Computed values

Formula	System	Method	Remark	Result
O interstitial near the interface between HfO$_{2}$/SiO$_{2}$ and Si$_{0.75}$Ge$_{0.25}$(001) strained to Si	0.9 Å into the amorphous SiO2 from interface 1, the upper (001) face of Si0.75Ge0.25 against SiO2, bonded to 2 Si at charge 0, bonded to 2 Si at charge -2	r²SCAN	one site in one model; a metastable level in HSE06; its rebonding leaves an atom further out short of a bond; the defect moves or rebonds away from this site; not converged with the cell's size; the same calculation in HSE06 missed its lab check	ε(0/-1) − E$_{VBM}$, Si$_{0.75}$Ge$_{0.25}$ 0.43 eV
V_O+F near the SiO$_{2}$/Si$_{0.75}$Ge$_{0.25}$(110) interface, with the Si$_{0.75}$Ge$_{0.25}$ strained to Si	0.3 Å into the amorphous SiO2 from interface 1	HISS	one site in one model; a metastable level in HSE06; the same calculation in HSE06 missed its lab check	ε(+1/0) − E$_{VBM}$, Si$_{0.75}$Ge$_{0.25}$ 0.90 eV; ε(0/-1) − E$_{VBM}$, Si$_{0.75}$Ge$_{0.25}$ 1.01 eV
N on Si's site with added H near the interface of pseudomorphic Si0.75Ge0.25 on Si(001)	0.3 Å into the Si0.75Ge0.25 from interface 1	HSE	one site in one model; one charge is only metastable; the passivant doesn't stay bonded at the defect; this method missed its lab check	ε(+1/0) − E$_{VBM}$, Si$_{0.75}$Ge$_{0.25}$ -0.27 eV; ε(0/-1) − E$_{VBM}$, Si$_{0.75}$Ge$_{0.25}$ 1.20 eV